1. double perovskite strontium magnesium tungstate (100) (No. 87), film thickness 8.4 Å: DFT (PBE) E_surf 1.21 J/m^2
2. TaRhO4 (110) (No. 109), film thickness 7.1 Å: DFT (PBEsol) E_surf 1.48 J/m^2